Relaxed structures from a DFT study of the reaction O-H* + Si3H8 → O-SiH2(SiH3)* + SiH4 (first ligand exchange) on amorphous SiO2 with 4.1 OH per nm²

They can include metastable forms, forms that only their symmetry keeps from distorting, and reference structures, such as a clean host or a free molecule. Many lattices were held, and may come from another functional. Learned potentials proposed many of the starting structures, and made any amorphous part.

A slab (20 H, 60 O and 32 Si atoms), relaxed in r2SCAN+rVV10 with the first 34 atoms held:
112
Lattice="12.0481 0 0 -0.1842 12.0409 0 0 0 27.5" pbc="T T F"
H 6.495 8.504 6
H 1.397 2.37 6.221
H 5.891 4.253 6.189
H 11.44 11.547 6.236
O 0.269 11.59 6.618
O 0.771 2.226 6.933
O 8.161 3.645 7.092
H 10.634 4.226 7.212
Si 6.606 3.958 7.436
Si 6.571 8.685 7.449
Si 0.771 0.764 7.654
O 7.192 10.182 7.744
H 2.94 4.14 7.884
Si 9.444 3.98 8.027
O 5.941 2.668 8.148
O 7.549 7.546 8.092
O 5.076 8.57 8.086
O 2.237 0.405 8.21
O 6.488 5.182 8.481
O 9.145 0.083 8.704
O 11.695 0.874 8.784
O 9.067 5.368 8.81
O 3.884 10.753 8.875
O 9.703 2.679 8.951
Si 7.654 6.183 8.968
Si 7.948 10.878 9
Si 3.326 0.06 9.346
Si 10.2 1.178 9.301
Si 4.285 9.267 9.312
O 8.806 9.659 9.647
O 2.968 8.441 9.835
O 6.863 11.426 10.101
O 5.329 9.28 10.562
O 2.308 11.819 10.685
Si 3.007 4.294 9.331
O 2.997 5.89 9.466
O 4.473 1.165 9.66
Si 5.365 2.52 9.671
O 4.378 3.749 9.991
O 1.796 3.587 10.152
O 7.32 6.417 10.536
Si 2.848 7.022 10.578
O 6.528 2.64 10.814
O 10.36 1.091 10.901
Si 9.202 9.474 11.214
O 1.406 6.798 11.292
O 10.695 9.988 11.482
O 11.737 3.265 11.587
O 4.133 7.03 11.583
Si 1.305 3.309 11.673
O 9.003 7.959 11.709
Si 7.114 11.494 11.706
O 9.055 3.181 11.772
Si 10.455 2.346 11.929
Si 4.963 8.403 11.912
O 7.973 0.87 12.012
Si 7.618 2.441 12.003
Si 7.656 7.084 11.963
Si 2.02 0.284 12.141
O 8.189 10.367 12.105
O 1.971 1.918 12.218
O 0.344 11.786 12.371
O 6.411 8.003 12.487
O 1.71 4.579 12.636
O 5.877 11.343 12.74
Si 1.186 6.124 12.757
Si 11.453 10.555 12.791
O 3.978 9.263 12.856
O 7.931 6.05 13.17
O 0.27 9.296 13.32
O 2.78 11.63 13.264
O 10.703 1.789 13.418
O 11.726 6.135 13.373
O 7.158 2.759 13.525
H 4.357 3.562 13.712
O 1.98 7.17 13.73
O 10.402 11.176 13.876
Si 3.382 10.287 13.959
Si 1.194 8.462 14.363
Si 5.953 11.307 14.394
Si 10.295 0.632 14.473
H 8.023 10.471 14.583
Si 8.243 6.487 14.718
O 9.71 7.209 14.706
O 8.724 0.85 14.763
H 0.897 2.819 14.756
Si 11.202 6.638 14.848
Si 7.419 1.838 14.864
O 2.294 9.51 14.886
O 7.125 10.286 14.885
O 4.574 10.699 14.947
O 6.21 0.766 14.967
Si 3.864 3.904 15.069
H 3.439 5.327 15.094
H 7.039 8.375 15.132
O 7.12 7.433 15.356
O 0.159 7.791 15.426
O 8.369 5.147 15.637
H 2.361 1.129 15.683
Si 2.038 2.578 15.676
O 11.177 0.723 15.825
O 11.127 5.382 15.889
H 7.644 3.697 16.038
H 9.268 5.016 15.987
H 4.955 3.718 16.056
O 7.491 2.739 16.178
H 10.956 1.4 16.471
H 11.841 5.244 16.525
Si 1.278 3.218 17.787
H 1.02 4.693 17.776
H -0.023 2.582 18.136
H 2.242 2.961 18.882

A slab (20 H, 60 O and 32 Si atoms), relaxed in r2SCAN+rVV10 with the first 34 atoms held:
112
Lattice="12.0481 0 0 -0.1842 12.0409 0 0 0 27.5" pbc="T T F"
H 6.495 8.504 6
H 1.397 2.37 6.221
H 5.891 4.253 6.189
H 11.44 11.547 6.236
O 0.269 11.59 6.618
O 0.771 2.226 6.933
O 8.161 3.645 7.092
H 10.634 4.226 7.212
Si 6.606 3.958 7.436
Si 6.571 8.685 7.449
Si 0.771 0.764 7.654
O 7.192 10.182 7.744
H 2.94 4.14 7.884
Si 9.444 3.98 8.027
O 5.941 2.668 8.148
O 7.549 7.546 8.092
O 5.076 8.57 8.086
O 2.237 0.405 8.21
O 6.488 5.182 8.481
O 9.145 0.083 8.704
O 11.695 0.874 8.784
O 9.067 5.368 8.81
O 3.884 10.753 8.875
O 9.703 2.679 8.951
Si 7.654 6.183 8.968
Si 7.948 10.878 9
Si 3.326 0.06 9.346
Si 10.2 1.178 9.301
Si 4.285 9.267 9.312
O 8.806 9.659 9.647
O 2.968 8.441 9.835
O 6.863 11.426 10.101
O 5.329 9.28 10.562
O 2.308 11.819 10.685
Si 3.015 4.293 9.328
O 3.009 5.89 9.451
O 4.471 1.165 9.66
Si 5.366 2.516 9.67
O 4.385 3.75 9.989
O 1.808 3.583 10.151
O 7.323 6.416 10.536
Si 2.854 7.017 10.566
O 6.532 2.625 10.805
O 10.352 1.091 10.903
Si 9.197 9.474 11.216
O 1.407 6.783 11.267
O 10.684 10 11.501
O 11.731 3.27 11.553
O 4.139 7.022 11.57
Si 1.3 3.305 11.667
O 9.006 7.958 11.71
Si 7.108 11.492 11.706
O 9.045 3.181 11.776
Si 10.451 2.358 11.918
Si 4.964 8.396 11.908
O 7.968 0.864 12.033
Si 7.609 2.436 12.008
Si 7.66 7.081 11.965
Si 2.014 0.277 12.143
O 8.179 10.361 12.106
O 1.952 1.913 12.227
O 0.334 11.79 12.385
O 6.412 7.997 12.485
O 1.695 4.57 12.638
Si 1.177 6.118 12.734
O 5.863 11.329 12.726
O 3.971 9.253 12.843
Si 11.427 10.574 12.815
O 7.942 6.049 13.17
O 11.709 6.141 13.33
O 2.764 11.615 13.272
O 10.724 1.824 13.411
O 0.238 9.317 13.36
O 7.122 2.767 13.515
O 1.967 7.163 13.708
O 10.367 11.221 13.883
Si 3.376 10.266 13.956
Si 1.177 8.445 14.363
Si 5.951 11.289 14.38
Si 10.282 0.693 14.479
H 8.021 10.436 14.514
Si 8.232 6.473 14.729
O 9.699 7.2 14.743
O 8.729 0.946 14.802
Si 11.187 6.608 14.819
O 6.211 0.744 14.948
Si 7.371 1.867 14.873
O 2.299 9.474 14.882
O 7.134 10.278 14.863
O 4.574 10.677 14.939
H 3.057 2.199 15.11
H 7.031 8.36 15.132
H 1.085 3.535 15.335
O 7.102 7.418 15.354
O 0.149 7.75 15.413
O 8.342 5.13 15.642
O 11.141 0.873 15.822
H 11.811 4.662 15.811
O 11.096 5.313 15.808
H 9.258 4.935 15.911
Si 1.938 2.521 16.026
H 0.993 11.461 15.965
H 7.539 3.722 16.062
O 7.302 2.778 16.178
Si 0.573 0.663 16.507
H 2.463 3.147 17.264
H 11.207 3.096 17.633
H 0.383 0.504 17.966
H 0.426 4.922 18.568
Si 11.398 3.941 18.839
H 10.133 4.644 19.141
H 11.791 3.07 19.969

A slab (20 H, 60 O and 32 Si atoms), relaxed in r2SCAN+rVV10 with the first 34 atoms held:
112
Lattice="12.0481 0 0 -0.1842 12.0409 0 0 0 27.5" pbc="T T F"
H 6.495 8.504 6
H 1.397 2.37 6.221
H 5.891 4.253 6.189
H 11.44 11.547 6.235
O 0.269 11.591 6.618
O 0.771 2.226 6.933
O 8.161 3.645 7.092
H 10.633 4.226 7.212
Si 6.606 3.958 7.436
Si 6.571 8.685 7.449
Si 0.771 0.764 7.654
O 7.192 10.182 7.743
H 2.94 4.14 7.884
Si 9.444 3.98 8.027
O 5.941 2.668 8.148
O 7.549 7.546 8.092
O 5.076 8.57 8.086
O 2.237 0.405 8.21
O 6.488 5.182 8.481
O 9.145 0.083 8.704
O 11.695 0.874 8.784
O 9.067 5.368 8.81
O 3.884 10.753 8.875
O 9.703 2.679 8.951
Si 7.654 6.183 8.968
Si 7.948 10.878 9
Si 3.326 0.06 9.347
Si 10.2 1.178 9.301
Si 4.285 9.267 9.312
O 8.806 9.659 9.647
O 2.968 8.441 9.835
O 6.863 11.426 10.101
O 5.329 9.28 10.562
O 2.308 11.819 10.685
Si 3.013 4.292 9.327
O 3.014 5.889 9.453
O 4.474 1.162 9.66
Si 5.365 2.515 9.669
O 4.38 3.744 9.992
O 1.798 3.588 10.142
O 7.322 6.417 10.538
Si 2.853 7.018 10.565
O 6.531 2.624 10.805
O 10.348 1.092 10.903
Si 9.197 9.473 11.216
O 1.402 6.79 11.259
O 10.684 9.99 11.5
O 11.724 3.277 11.558
O 4.134 7.025 11.574
Si 1.294 3.307 11.659
O 9 7.96 11.716
Si 7.105 11.49 11.705
O 9.041 3.179 11.781
Si 10.45 2.357 11.921
Si 4.958 8.4 11.911
O 7.958 0.863 12.048
Si 7.605 2.437 12.01
Si 7.654 7.083 11.968
Si 2.009 0.278 12.142
O 8.179 10.362 12.105
O 1.942 1.911 12.205
O 0.336 11.776 12.378
O 6.405 7.997 12.492
O 1.703 4.576 12.622
Si 1.18 6.123 12.725
O 5.859 11.319 12.723
O 3.964 9.257 12.847
Si 11.424 10.569 12.816
O 7.94 6.053 13.175
O 11.716 6.137 13.327
O 2.767 11.625 13.271
O 10.72 1.818 13.413
O 0.219 9.307 13.375
O 7.113 2.776 13.515
O 1.968 7.171 13.699
O 10.356 11.224 13.871
Si 3.37 10.276 13.958
H 3.46 2.652 14.349
H 4.698 5.812 14.328
Si 1.176 8.446 14.368
Si 5.949 11.283 14.376
Si 10.289 0.685 14.484
H 8.022 10.428 14.494
Si 8.246 6.463 14.733
O 8.74 0.98 14.829
Si 11.211 6.585 14.827
O 9.72 7.168 14.76
O 6.214 0.74 14.939
Si 7.364 1.871 14.869
O 2.285 9.492 14.883
O 7.14 10.28 14.86
O 4.574 10.675 14.94
H 7.056 8.357 15.141
H 1.603 3.71 15.424
O 7.132 7.417 15.375
O 0.168 7.728 15.423
Si 3.064 3.397 15.573
O 8.351 5.108 15.633
Si 4.302 5.387 15.694
O 11.216 0.767 15.806
O 11.144 5.275 15.803
H 11.923 4.708 15.861
H 9.262 4.921 15.92
H 7.51 3.723 16.063
O 7.266 2.78 16.177
H 3.509 6.467 16.335
H 10.92 1.3 16.546
H 5.515 5.137 16.505
H 2.647 0.687 17.156
Si 3.312 1.989 17.42
H 4.747 1.764 17.707
H 2.672 2.608 18.61

A slab (20 H, 60 O and 32 Si atoms), relaxed in r2SCAN+rVV10 with the first 34 atoms held:
112
Lattice="12.0481 0 0 -0.1842 12.0409 0 0 0 27.5" pbc="T T F"
H 6.495 8.504 6
H 1.397 2.37 6.221
H 5.891 4.253 6.189
H 11.44 11.547 6.235
O 0.269 11.591 6.618
O 0.771 2.226 6.933
O 8.161 3.645 7.092
H 10.633 4.226 7.212
Si 6.606 3.958 7.436
Si 6.571 8.685 7.449
Si 0.771 0.764 7.654
O 7.192 10.182 7.743
H 2.94 4.14 7.884
Si 9.444 3.98 8.027
O 5.941 2.668 8.148
O 7.549 7.546 8.092
O 5.076 8.57 8.086
O 2.237 0.405 8.21
O 6.488 5.182 8.481
O 9.145 0.083 8.704
O 11.695 0.874 8.784
O 9.067 5.368 8.81
O 3.884 10.753 8.875
O 9.703 2.679 8.951
Si 7.654 6.183 8.968
Si 7.948 10.878 9
Si 3.326 0.06 9.347
Si 10.2 1.178 9.301
Si 4.285 9.267 9.312
O 8.806 9.659 9.647
O 2.968 8.441 9.835
O 6.863 11.426 10.101
O 5.329 9.28 10.562
O 2.308 11.819 10.685
Si 3.016 4.294 9.328
O 2.999 5.89 9.462
O 4.47 1.166 9.662
Si 5.367 2.517 9.67
O 4.386 3.752 9.99
O 1.809 3.581 10.147
O 7.32 6.417 10.536
Si 2.845 7.02 10.574
O 6.531 2.621 10.808
O 10.355 1.096 10.903
Si 9.198 9.475 11.216
O 1.402 6.79 11.286
O 11.731 3.286 11.546
O 10.681 10.006 11.507
O 4.133 7.025 11.576
Si 1.3 3.312 11.663
O 9.006 7.958 11.709
Si 7.109 11.49 11.706
O 9.045 3.18 11.778
Si 10.457 2.366 11.915
Si 4.963 8.397 11.909
O 7.97 0.86 12.041
Si 7.611 2.433 12.01
Si 7.659 7.083 11.963
Si 2.016 0.281 12.142
O 8.177 10.358 12.105
O 1.948 1.916 12.22
O 0.343 11.783 12.39
O 6.41 7.997 12.488
O 1.709 4.573 12.636
O 5.865 11.323 12.727
Si 1.184 6.121 12.756
Si 11.42 10.582 12.823
O 3.971 9.25 12.851
O 7.943 6.052 13.168
O 2.782 11.625 13.261
O 10.746 1.831 13.402
O 11.729 6.127 13.38
O 0.215 9.315 13.377
O 7.122 2.764 13.515
O 1.976 7.188 13.712
O 10.371 11.245 13.892
Si 3.382 10.277 13.954
H 3.925 2.206 14.38
H 4.921 5.619 14.396
Si 1.175 8.462 14.372
Si 5.967 11.277 14.38
Si 10.316 0.722 14.498
H 8.043 10.441 14.545
Si 8.248 6.479 14.721
O 9.71 7.211 14.732
O 8.768 0.995 14.84
Si 7.386 1.875 14.879
Si 11.196 6.618 14.859
O 2.282 9.515 14.881
O 7.148 10.26 14.858
O 4.583 10.68 14.938
O 6.256 0.723 14.956
H 7.066 8.382 15.124
O 7.124 7.437 15.349
H 1.897 1.47 15.432
H 1.512 4.839 15.396
O 0.169 7.758 15.438
O 8.348 5.135 15.632
Si 3.166 2.227 15.651
H 0.068 0.872 15.834
Si 4.498 5.851 15.8
O 11.155 0.919 15.863
O 11.058 5.361 15.889
H 9.251 4.967 15.96
H 4.13 7.273 16
H 7.516 3.736 16.058
H 11.854 4.858 16.102
O 7.242 2.802 16.169
Si 2.684 4.438 16.231
H 3.928 1.541 16.718
H 5.574 5.449 16.733
H 2.217 4.521 17.643

A slab (20 H, 60 O and 32 Si atoms), relaxed in r2SCAN+rVV10 with the first 34 atoms held:
112
Lattice="12.0481 0 0 -0.1842 12.0409 0 0 0 27.5" pbc="T T F"
H 6.495 8.504 6
H 1.397 2.37 6.221
H 5.891 4.253 6.189
H 11.44 11.547 6.235
O 0.269 11.591 6.618
O 0.771 2.226 6.933
O 8.161 3.645 7.092
H 10.633 4.226 7.212
Si 6.606 3.958 7.436
Si 6.571 8.685 7.449
Si 0.771 0.764 7.654
O 7.192 10.182 7.743
H 2.94 4.14 7.884
Si 9.444 3.98 8.027
O 5.941 2.668 8.148
O 7.549 7.546 8.092
O 5.076 8.57 8.086
O 2.237 0.405 8.21
O 6.488 5.182 8.481
O 9.145 0.083 8.704
O 11.695 0.874 8.784
O 9.067 5.368 8.81
O 3.884 10.753 8.875
O 9.703 2.679 8.951
Si 7.654 6.183 8.968
Si 7.948 10.878 9
Si 3.326 0.06 9.347
Si 10.2 1.178 9.301
Si 4.285 9.267 9.312
O 8.806 9.659 9.647
O 2.968 8.441 9.835
O 6.863 11.426 10.101
O 5.329 9.28 10.562
O 2.308 11.819 10.685
Si 3.015 4.298 9.327
O 3.033 5.895 9.458
O 4.472 1.159 9.657
Si 5.361 2.512 9.663
O 4.375 3.738 9.994
O 1.79 3.615 10.142
O 7.31 6.46 10.519
Si 2.858 7.021 10.569
O 6.535 2.612 10.782
O 10.349 1.101 10.902
Si 9.177 9.482 11.224
O 1.404 6.798 11.257
O 11.717 3.299 11.548
O 10.65 10.036 11.513
O 4.128 7.036 11.591
Si 1.285 3.327 11.657
O 9.004 7.969 11.746
Si 7.087 11.503 11.709
O 9.03 3.178 11.754
Si 10.444 2.373 11.917
Si 4.975 8.399 11.922
Si 7.598 2.441 11.995
Si 7.671 7.067 11.964
Si 1.994 0.294 12.129
O 7.957 0.866 12.059
O 8.138 10.35 12.11
O 1.943 1.929 12.188
O 0.311 11.822 12.367
O 6.405 7.936 12.53
O 1.7 4.591 12.63
Si 1.169 6.138 12.722
O 5.834 11.348 12.718
Si 11.39 10.629 12.82
O 3.997 9.262 12.875
O 7.995 5.912 13.031
O 11.706 6.158 13.32
O 2.736 11.627 13.263
O 10.738 1.831 13.398
O 0.205 9.373 13.367
O 7.053 2.813 13.47
O 1.934 7.2 13.705
O 10.339 11.276 13.898
Si 3.371 10.295 13.959
H 3.918 2.396 14.199
Si 1.14 8.488 14.352
H 7.949 10.328 14.372
Si 5.946 11.334 14.379
Si 10.263 0.755 14.506
Si 8.58 5.636 14.512
O 9.27 4.172 14.591
O 6.211 0.798 14.919
O 8.734 1.116 14.855
Si 7.335 1.963 14.858
Si 11.293 6.505 14.88
O 9.701 6.762 14.895
O 2.275 9.507 14.875
O 7.129 10.355 14.876
O 4.549 10.753 14.945
H 1.677 2.893 14.953
H 4.346 5.716 14.99
H 10.054 4.092 15.156
Si 3.105 2.787 15.376
O 0.099 7.798 15.4
H 6.621 6.232 15.496
O 7.367 5.634 15.598
O 11.565 5.217 15.84
O 11.111 0.935 15.871
H 11.948 0.476 15.974
O 7.089 2.879 16.15
H 7.205 3.839 16.08
Si 3.738 4.924 16.095
H 0.411 5.029 16.143
H 2.525 5.669 16.547
H 2.205 12.038 16.648
Si 3.166 1.193 17.081
H 4.69 4.89 17.231
H 4.54 0.783 17.441
H 2.482 1.757 18.273

A slab (20 H, 60 O and 32 Si atoms), relaxed in r2SCAN+rVV10 with the first 34 atoms held:
112
Lattice="12.0481 0 0 -0.1842 12.0409 0 0 0 27.5" pbc="T T F"
H 6.495 8.504 6
H 1.397 2.37 6.221
H 5.891 4.253 6.189
H 11.44 11.547 6.236
O 0.269 11.59 6.618
O 0.771 2.226 6.933
O 8.161 3.645 7.092
H 10.634 4.226 7.212
Si 6.606 3.958 7.436
Si 6.571 8.685 7.449
Si 0.771 0.764 7.654
O 7.192 10.182 7.744
H 2.94 4.14 7.884
Si 9.444 3.98 8.027
O 5.941 2.668 8.148
O 7.549 7.546 8.092
O 5.076 8.57 8.086
O 2.237 0.405 8.21
O 6.488 5.182 8.481
O 9.145 0.083 8.704
O 11.695 0.874 8.784
O 9.067 5.368 8.81
O 3.884 10.753 8.875
O 9.703 2.679 8.951
Si 7.654 6.183 8.968
Si 7.948 10.878 9
Si 3.326 0.06 9.346
Si 10.2 1.178 9.301
Si 4.285 9.267 9.312
O 8.806 9.659 9.647
O 2.968 8.441 9.835
O 6.863 11.426 10.101
O 5.329 9.28 10.562
O 2.308 11.819 10.685
Si 3.012 4.294 9.328
O 2.999 5.891 9.464
O 4.473 1.165 9.662
Si 5.367 2.518 9.674
O 4.38 3.749 9.991
O 1.798 3.589 10.144
O 7.316 6.421 10.535
Si 2.85 7.022 10.575
O 6.523 2.632 10.825
O 10.356 1.095 10.901
Si 9.195 9.469 11.214
O 1.411 6.801 11.295
O 10.685 9.989 11.481
O 11.725 3.285 11.556
O 4.137 7.031 11.575
Si 1.293 3.311 11.66
O 8.999 7.956 11.717
Si 7.11 11.49 11.706
O 9.046 3.18 11.784
Si 10.454 2.359 11.919
Si 4.962 8.404 11.914
O 7.974 0.86 12.019
Si 7.613 2.431 12.019
Si 7.653 7.078 11.966
Si 2.01 0.286 12.137
O 8.18 10.358 12.107
O 1.946 1.919 12.208
O 0.336 11.781 12.36
O 6.405 7.993 12.499
O 1.703 4.572 12.634
O 5.871 11.332 12.735
Si 1.186 6.119 12.755
Si 11.448 10.553 12.787
O 3.968 9.259 12.855
O 7.936 6.031 13.159
O 0.265 9.288 13.302
O 2.768 11.635 13.263
O 10.735 1.808 13.403
O 11.723 6.137 13.357
O 7.158 2.733 13.545
O 1.977 7.157 13.743
H 4.359 5.468 13.751
O 10.404 11.181 13.881
Si 3.367 10.289 13.953
Si 1.178 8.457 14.359
Si 5.953 11.275 14.39
Si 10.333 0.66 14.46
H 7.998 10.38 14.514
Si 8.251 6.418 14.72
O 9.696 7.183 14.737
O 8.764 0.849 14.777
Si 11.195 6.619 14.84
Si 7.437 1.81 14.884
H 2.842 2.269 14.888
O 2.27 9.518 14.875
O 7.11 10.228 14.863
O 4.561 10.697 14.941
O 6.248 0.72 14.98
H 7.002 8.265 15.144
Si 4.414 5.106 15.189
O 7.107 7.329 15.382
O 0.13 7.796 15.409
H 1.433 4.106 15.484
H 5.737 4.502 15.466
O 8.412 5.063 15.605
O 11.279 0.929 15.746
Si 2.786 3.509 15.7
H 11.886 4.764 15.945
H 9.331 4.92 15.902
O 11.121 5.35 15.861
H 4.534 8.21 16.036
H 7.67 3.644 16.086
O 7.46 2.695 16.21
H 11.151 0.407 16.541
Si 4.07 6.929 16.607
H 2.613 7.055 16.893
H 2.86 3.151 17.139
H 4.763 6.679 17.895

A slab (12 H, 60 O and 29 Si atoms), relaxed in r2SCAN+rVV10 with the first 34 atoms held:
101
Lattice="12.0481 0 0 -0.1842 12.0409 0 0 0 27.5" pbc="T T F"
H 6.495 8.504 6
H 1.397 2.37 6.221
H 5.891 4.253 6.189
H 11.44 11.547 6.236
O 0.269 11.59 6.618
O 0.771 2.226 6.933
O 8.161 3.645 7.092
H 10.634 4.226 7.212
Si 6.606 3.958 7.436
Si 6.571 8.685 7.449
Si 0.771 0.764 7.654
O 7.192 10.182 7.744
H 2.94 4.14 7.884
Si 9.444 3.98 8.027
O 5.941 2.668 8.148
O 7.549 7.546 8.092
O 5.076 8.57 8.086
O 2.237 0.405 8.21
O 6.488 5.182 8.481
O 9.145 0.083 8.704
O 11.695 0.874 8.784
O 9.067 5.368 8.81
O 3.884 10.753 8.875
O 9.703 2.679 8.951
Si 7.654 6.183 8.968
Si 7.948 10.878 9
Si 3.326 0.06 9.346
Si 10.2 1.178 9.301
Si 4.285 9.267 9.312
O 8.806 9.659 9.647
O 2.968 8.441 9.835
O 6.863 11.426 10.101
O 5.329 9.28 10.562
O 2.308 11.819 10.685
Si 3.017 4.295 9.328
O 3.013 5.892 9.453
O 4.472 1.164 9.661
Si 5.367 2.516 9.671
O 4.385 3.749 9.99
O 1.809 3.593 10.155
O 7.323 6.42 10.536
Si 2.855 7.018 10.569
O 6.531 2.626 10.81
O 10.354 1.094 10.902
Si 9.198 9.474 11.215
O 1.41 6.782 11.274
O 10.684 9.999 11.498
O 11.732 3.28 11.55
O 4.138 7.025 11.575
Si 1.301 3.309 11.67
O 9.005 7.961 11.715
Si 7.108 11.492 11.705
O 9.045 3.182 11.774
Si 10.454 2.364 11.913
Si 4.962 8.399 11.91
O 7.968 0.863 12.032
Si 7.611 2.436 12.01
Si 7.658 7.083 11.966
Si 2.015 0.28 12.144
O 8.18 10.362 12.106
O 1.951 1.914 12.219
O 0.339 11.781 12.38
O 6.409 7.999 12.49
O 1.696 4.569 12.65
Si 1.184 6.12 12.742
O 5.864 11.323 12.724
O 3.964 9.253 12.847
Si 11.429 10.572 12.813
O 7.944 6.05 13.169
O 11.718 6.138 13.345
O 2.773 11.624 13.268
O 10.73 1.83 13.405
O 0.227 9.306 13.36
O 7.134 2.762 13.521
O 1.971 7.171 13.714
O 10.369 11.219 13.883
Si 3.374 10.275 13.956
Si 1.177 8.451 14.366
Si 5.955 11.28 14.378
Si 10.303 0.699 14.469
H 8.016 10.412 14.464
Si 8.239 6.46 14.729
O 8.743 0.928 14.803
Si 11.199 6.603 14.834
O 9.707 7.183 14.754
O 6.223 0.733 14.947
Si 7.386 1.852 14.874
O 2.28 9.503 14.882
O 7.144 10.271 14.856
O 4.579 10.67 14.938
H 7.032 8.341 15.13
O 7.112 7.402 15.365
O 0.158 7.75 15.423
O 8.349 5.108 15.629
O 11.252 0.951 15.757
O 11.109 5.314 15.833
H 11.849 4.71 15.932
H 9.258 4.926 15.926
H 7.551 3.701 16.066
O 7.328 2.755 16.185
H 11.084 0.451 16.559

A slab (16 H, 60 O and 31 Si atoms), relaxed in r2SCAN+rVV10 with the first 34 atoms held:
107
Lattice="12.0481 0 0 -0.1842 12.0409 0 0 0 27.5" pbc="T T F"
H 6.495 8.504 6
H 1.397 2.37 6.221
H 5.891 4.253 6.189
H 11.44 11.547 6.235
O 0.269 11.591 6.618
O 0.771 2.226 6.933
O 8.161 3.645 7.092
H 10.633 4.226 7.212
Si 6.606 3.958 7.436
Si 6.571 8.685 7.449
Si 0.771 0.764 7.654
O 7.192 10.182 7.743
H 2.94 4.14 7.884
Si 9.444 3.98 8.027
O 5.941 2.668 8.148
O 7.549 7.546 8.092
O 5.076 8.57 8.086
O 2.237 0.405 8.21
O 6.488 5.182 8.481
O 9.145 0.083 8.704
O 11.695 0.874 8.784
O 9.067 5.368 8.81
O 3.884 10.753 8.875
O 9.703 2.679 8.951
Si 7.654 6.183 8.968
Si 7.948 10.878 9
Si 3.326 0.06 9.347
Si 10.2 1.178 9.301
Si 4.285 9.267 9.312
O 8.806 9.659 9.647
O 2.968 8.441 9.835
O 6.863 11.426 10.101
O 5.329 9.28 10.562
O 2.308 11.819 10.685
Si 3.016 4.297 9.328
O 3.013 5.894 9.456
O 4.471 1.164 9.661
Si 5.366 2.516 9.669
O 4.383 3.748 9.99
O 1.805 3.597 10.15
O 7.323 6.419 10.537
Si 2.853 7.019 10.572
O 6.53 2.626 10.807
O 10.353 1.095 10.902
Si 9.196 9.476 11.217
O 1.409 6.783 11.278
O 11.728 3.282 11.548
O 10.681 10.002 11.509
O 4.135 7.028 11.578
Si 1.296 3.312 11.664
O 9.005 7.961 11.713
Si 7.107 11.494 11.706
O 9.042 3.185 11.771
Si 10.451 2.366 11.911
Si 4.964 8.4 11.91
O 7.966 0.865 12.035
Si 7.609 2.438 12.008
Si 7.659 7.083 11.966
Si 2.01 0.28 12.14
O 8.178 10.364 12.106
O 1.946 1.914 12.209
O 0.335 11.786 12.386
O 6.41 7.999 12.489
O 1.696 4.567 12.648
Si 1.182 6.118 12.746
O 5.862 11.33 12.726
O 3.97 9.26 12.845
Si 11.426 10.575 12.823
O 7.945 6.052 13.17
O 2.763 11.625 13.272
O 10.727 1.831 13.403
O 11.718 6.137 13.351
O 0.23 9.314 13.371
O 7.128 2.771 13.516
O 1.972 7.17 13.714
O 10.376 11.23 13.898
Si 3.375 10.276 13.955
Si 1.178 8.449 14.37
Si 5.952 11.292 14.38
Si 10.296 0.708 14.48
H 8.025 10.452 14.54
Si 8.242 6.466 14.729
O 8.742 0.957 14.809
H 2.721 2.262 14.809
Si 11.2 6.603 14.842
O 9.71 7.188 14.752
O 6.22 0.746 14.946
Si 7.378 1.87 14.874
O 2.294 9.49 14.882
O 7.133 10.279 14.866
O 4.573 10.687 14.939
H 7.042 8.352 15.136
O 7.115 7.41 15.362
O 0.161 7.75 15.428
O 8.352 5.115 15.631
O 11.171 0.919 15.806
O 11.108 5.318 15.843
H 9.26 4.938 15.935
H 11.876 4.75 15.984
Si 2.071 2.413 16.131
H 1.358 3.728 16.125
H 7.539 3.72 16.066
O 7.294 2.778 16.18
H 0.927 11.426 16.266
Si 0.534 0.707 16.62
H 3.1 2.473 17.196
H 0.223 0.728 18.068
